First-principles data

- Li5PTe (space group P4/mmm): r2SCAN hole mass (harmonic mean over directions) 0.515 m_e
- In3Ga3Sb2P4 (space group Cm), -0.8% biaxial strain in the (001) plane: r2SCAN longest distance from Sb to its first shell of neighbours 2.813 Å, strain normal to the (001) plane 0.616 %
- barium zinc cadmium germanide Ba2ZnCd3Ge4 (space group C222): HSE06 density of states within about 0.2 eV of the Fermi level 0.181 states/eV per atom
- cesium rubidium sulfide CsRbS (space group R-3m): HSE06 computed smallest direct gap 3.129 eV
- Ga4Se7S (space group P1): PBEsol formation energy -0.41 eV/atom
- lithium tantalum oxide Li3TaO4 (space group I-42m): r2SCAN lowest optical phonon at the zone centre (negative if imaginary) 251.2 cm⁻¹, mean electronic relative permittivity 2.950, long-wavelength refractive index (mean over directions) 1.718, birefringence (extraordinary less ordinary index) -0.012
- lead magnesium sulfide Pb2MgS3 (space group P-3m1): r2SCAN (remark: without LO-TO splitting) highest zone-center phonon 285 cm-1
- Ca2BiSbO6 (space group R-3): HSE06 lowest optical phonon at the zone centre (negative if imaginary) 123.9 cm⁻¹
- iron silicide Fe3Si4 (space group I4/mmm): r2SCAN magnetic moment 0.29 μB/atom
- Ba4Y3BiO10 (space group P1): HISS computed band gap 4.89 eV
- GeSi2 (space group I-4m2), +1.2% uniaxial strain along [001]: r2SCAN energy relative to the unstrained cell 1.133 meV/atom, uniaxial stress, positive in tension 1.527 GPa
- PtPd2In intermetallic (space group P4/mmm): LDA density of states within about 0.2 eV of the Fermi level 0.792 states/eV per atom, mean Fermi velocity 3.718 10⁵ m/s, shear modulus (Hill average) 61.41 GPa, Young's modulus (Hill average) 167.8 GPa, elastic constant C11 259.1 GPa, elastic constant C12 179.9 GPa
- Ga5PAs4 (space group I-4m2), -1.6% biaxial strain in the (001) plane: r2SCAN volume 21.8 Å³/atom
- Rb2VMnF6 (space group Fm-3m): r2SCAN (remark: without LO-TO splitting) highest zone-center phonon 496 cm-1
- cesium potassium platinum hydride Cs3KPt2H4 (space group P-4m2): PET-OMAD-S (machine-learned potential) formation energy -0.31 eV/atom
- CrCu2Pd (space group P4/mmm): vdW-DF-cx formation energy 0.12 eV/atom